DFT results

Formula; Symmetry; Method; ρ(300 K) for 8 nm × 8 nm wire [μΩ·cm]
hexagonal Ga1 Y1 Zn1; P6̄m2; GGA-PBEsol; 43.6